Within DFT-LDA, InGa3Te4 (P3m1) (+1% biaxial strain in the (0001) plane) is found to have a strain energy per atom of 1.621 meV per atom and an average of the two in-plane principal stresses (tension taken as positive) of 0.817 GPa.

Within MACE-MPA-0 (machine-learned potential), SnPb2SeTe2 (#8) (-1.5% biaxial strain parallel to (100)) is found to have a strain energy per atom of 2.262 meV per atom and an average of the two in-plane principal stresses (tension taken as positive) of -0.740 GPa.

Within GGA-PBEsol, thallium tetrafluoroaluminate (#123) (uniaxially strained by -1.5% along [001]) is found to have a strain energy per atom of 1.107 meV per atom and a uniaxial stress σ (positive in tension) of -1.230 GPa.

Within GFN1-xTB (tight binding), ordered Sn0.125Si0.375Ge0.5 (#215) (+1% biaxial strain parallel to (001)) is found to have a strain energy per atom of 1.518 meV per atom and an average of the two in-plane principal stresses (tension taken as positive) of 1.005 GPa.

FePt2Ni (P4/mmm) (+2.25% shear strain between [100] and [001]) was studied in EAM (force field), where its strain energy per atom equals 1.754 meV per atom and its shear component of the stress tensor equals 1.965 GPa.

ordered In0.75Ga0.25P (#115) (-1.6% biaxial strain parallel to (001)) was studied in GFN1-xTB (tight binding), where its strain energy per atom equals 3.491 meV per atom and its average of the two in-plane principal stresses (tension taken as positive) equals -1.394 GPa.

Within PET-OMat-S (machine-learned potential), MgZn2Se3 (Imm2) (+1.5% uniaxial strain along [001]) is found to have a strain energy per atom of 0.704 meV per atom and a uniaxial stress σ (positive in tension) of 0.624 GPa.

IrWO4 (#47) (uniaxially strained by -0.5% along [100]) was studied in MACE-MPA-0 (machine-learned potential) (remark: doubtful: it relaxed to a cell whose proportions differ from the given one's by over 8%), where its strain energy per atom equals 0.268 meV per atom and its uniaxial stress σ (positive in tension) equals -1.451 GPa.

Within PET-OMat-S (machine-learned potential), ZrCS (#12) (+1% biaxial strain parallel to (001)) is found to have a strain energy per atom of 2.146 meV per atom and an average of the two in-plane principal stresses (tension taken as positive) of 2.163 GPa.

ordered In0.5Ga0.5P0.25As0.5Sb0.25 (#25) (+1.6% axial strain along [001] at fixed cross-section) was studied in revPBE+D3(BJ), where its strain energy per atom equals 1.828 meV per atom and its uniaxial stress σ (positive in tension) equals 1.394 GPa.

Ta3TiC4 (Pmmm) (+3% uniaxial strain along [010], other dimensions held) was studied in DFT-LDA, where its strain energy per atom equals 21.27 meV per atom and its uniaxial stress σ (positive in tension) equals 20.41 GPa.

Within PET-OMat-S (machine-learned potential), Cd3ZnS2Se2 (R3m) (+3% biaxial strain in the (11-20) plane) is found to have a strain energy per atom of 12.25 meV per atom and an average of the two in-plane principal stresses (tension taken as positive) of 2.404 GPa.

Within PET-OMAD-S (machine-learned potential), hexagonal diamond Si (P63/mmc) (+1% biaxial strain in the (10-10) plane) is found to have a strain energy per atom of 2.254 meV per atom and an average of the two in-plane principal stresses (tension taken as positive) of 1.783 GPa.

Within AM05, ordered Mg0.75Cd0.25O (#221) ((111) biaxial strain, ε∥ = -1.5%, ε⊥ = 0) is found to have a strain energy per atom of 6.089 meV per atom and an average of the two in-plane principal stresses (tension taken as positive) of -5.920 GPa.

Within GGA-PBE, ordered MgSe0.25Te0.75 (#156) ((0001) biaxial strain, ε∥ = +1%, ε⊥ = 0) is found to have a strain energy per atom of 1.606 meV per atom and an average of the two in-plane principal stresses (tension taken as positive) of 0.800 GPa.

Within PET-OMAD-S+D3(BJ) (machine-learned potential), ZnBaAsF (#129) (-2.4% axial strain along [100] at fixed cross-section) is found to have a strain energy per atom of 4.397 meV per atom and a uniaxial stress σ (positive in tension) of -2.994 GPa.

Within MACE-MPA-0 (machine-learned potential), MgCdZn2O4 (Cm) (-2% biaxial strain in the (001) plane) is found to have a strain energy per atom of 4.518 meV per atom and an average of the two in-plane principal stresses (tension taken as positive) of -2.763 GPa.

BiLi2AsF12 (#2) (uniaxially strained by +1% along [001]) was studied in SevenNet-l3i5 (machine-learned potential), where its strain energy per atom equals 0.101 meV per atom and its uniaxial stress σ (positive in tension) equals 0.233 GPa.

VWHf2O8 (#12) (-1% biaxial strain parallel to (001)) was studied in MACE-MPA-0 (machine-learned potential), where its strain energy per atom equals 1.816 meV per atom and its average of the two in-plane principal stresses (tension taken as positive) equals -2.364 GPa.

Within GGA-PBEsol, ordered Sn0.25Ge0.75Te (#8) ((001) biaxial strain, ε∥ = -1.5%, ε⊥ = 0) is found to have a strain energy per atom of 4.142 meV per atom and an average of the two in-plane principal stresses (tension taken as positive) of -1.604 GPa.

ordered Sn0.25Si0.75 (#156) (uniaxially strained by +3.6% along [1-100]) was studied in r2SCAN meta-GGA, where its strain energy per atom equals 12.45 meV per atom and its uniaxial stress σ (positive in tension) equals 4.679 GPa.

Within PET-OMat-S (machine-learned potential), IrSrBa2O6 (#225) (uniaxially strained by -2% along [001]) (remark: not the ground state) is found to have a strain energy per atom of 4.346 meV per atom and a uniaxial stress σ (positive in tension) of -4.410 GPa.

ordered SnS1.5Se0.5 (#8) (+1.5% biaxial strain parallel to (100)) was studied in PBE+D3(BJ), where its strain energy per atom equals 4.286 meV per atom and its average of the two in-plane principal stresses (tension taken as positive) equals 1.911 GPa.

alpha-AgF2 (Pbca) (-3% uniaxial strain along [100]) was studied in r²SCAN+D3(BJ) (remark: doubtful), where its strain energy per atom equals 1.602 meV per atom.